| compound | symmetry | case | method | remark | result |
|---|---|---|---|---|---|
| Zr2Si (zirconium silicide) | I4/mcm | - | r2SCAN+rVV10 | - | density of states N(E) averaged over approximately EF ± 0.4 eV 0.518 states/eV per atom |
| Ce2Si7 (cerium silicide) | Cmmm | (1 1 0)-oriented surface, 11.4 Å slab | r²SCAN | doubtful: the average over energy may be far from the value at the Fermi level itself, and can even change the other way | density of states N(E) averaged over approximately EF ± 0.2 eV 0.762 states/eV per atom |
| In1 S1 Sb1 | C2/m | two-dimensional crystal, N = 2 layers | rVV10 | - | CBM effective mass 0.20 m_0 |
| As6 Ga5 In2 P1 | R3m | - | r2SCANh | - | computed width of the largest electronic gap close to EF 0.889 eV; computed E_gap (HOMO-LUMO) 0.889 eV |
| Ca5PdAg4 | P4/mmm | (110) surface, 10.2 Å film | PET-OMAD-S (machine-learned potential) | - | γ_surf 0.6 J/m² |
| orthorhombic WP2 | - | Co substituting for W (Co_W), substitution level 1/12 | r²SCAN | - | density of states N(E) averaged over approximately EF ± 0.4 eV 0.212 states/eV per atom |
| intermetallic MgIrAgIn(1 1 0) surface | F-43m | 6.8 Å slab | PBEsol | - | γ_surf 1.2 J/m² |
| intermetallic ZrIr2In | I4/mmm | Al substituting for In (Al_In), substitution level 1/8 | PET-OMAD-S (machine-learned potential) | - | substitution energy -1.2 eV |